With DFT-PBEsol, we obtain for iron replacing titanium (Fe(Ti)) (12-fold site) in tetragonal Ti5Se4 [I4/m] (1/15 substitution) a substitutional energy of 0.86 eV.